Calculated properties

Within DFT-PBE, tetragonal SnPuAc [#139] is found to have a largest atomic magnetic moment of 5.50 μB, a Js of 0.72 T, an absolute spin polarisation at the Fermi level of 55 % and an E(lowest non-FM order) − E(FM) of 6 meV per magnetic atom. Li5Zr6As8 [R-3m] was studied in DFT-r2SCAN, where its heat of formation equals -1.1 eV atom⁻¹. Within r²SCAN+rVV10, monoclinic Ag2TlKSe2 [#11] is found to have an incompressibility of 41 GPa. trigonal Th3Pb7Si6O25 [#143] was studied in DFT-r2SCAN, where its cell volume per atom equals 15 Å3/atom.